Computed values

When Mo_Si in Si (defect charge 0, spin quantum number 1, point symmetry close to -43m (T_d)) is calculated with DD-PBE0 on HSE06 geometries, the net spin on all the Mo atoms is 1.70 electrons and the net spin on all the Si atoms is 0.30 electrons.